DFT results

Compound	Case	Method	Remark	Ni 2p3/2 chemical shift referenced to the substrate's own Ni 2p3/2 line [eV]	Ni 2p3/2 CLS in the initial-state approximation, relative to the substrate peak [eV]	Final-state term of ΔE$_B$(Ni 2p3/2) relative to the substrate peak [eV]
bare NiSi(010), in the setting Pnma, whose b is the shortest axis	surface Ni atom (bonded to 4 Si, and to 2 C of the adsorbate; 0.2 Å above the adsorbate-free surface's top heavy atom) beside reacted Pt(MeCp)Me3 (split into C2H6Pt (on Ni and Si), C6H7 (on Ni and Si) and CH3 (on Si)), coverage 0.89 per nm²	r²SCAN ΔSCF on r²SCAN+rVV10 geometries	its lab check passed, but had no case like this; the thin slab distorts; the surface is metastable, as it has a lower form; other products may be lower	-0.74	-0.72	-0.02